First-principles data

As2 F12 Zn1 in No. 2, valence-band holes by r²SCAN + spin-orbit coupling (remark: The holes are so heavy that they may hop rather than move in bands, which the calculation assumes) → Seebeck coefficient at 300 K (doping 1e+18 per cm³) 794 μV/K, Seebeck coefficient at 300 K (doping 1e+19 per cm³) 596 μV/K, Seebeck coefficient at 300 K (doping 1e+20 per cm³) 397 μV/K, Seebeck coefficient at 300 K (doping 1e+21 per cm³) 200 μV/K